CaTiAs2 in #166 / DFT-r2SCAN / relative energy of the chalcopyrite form: 300 meV per atom
RbScTe2 in #166 / DFT-r2SCAN / relative energy of the chalcopyrite form: 157 meV per atom